First-principles data

According to PET-OMat-S (machine-learned potential), the (110) surface of Ru2CoCuAl4 (P4mm) (6.3 Å film) has a surface energy of 1.83 J m-2.
According to DFT-PBEsol, Ag2Al2Cu(11-20) (R3m, #160) (8.6-Å-thick slab) has a surface energy of 1.20 J m-2.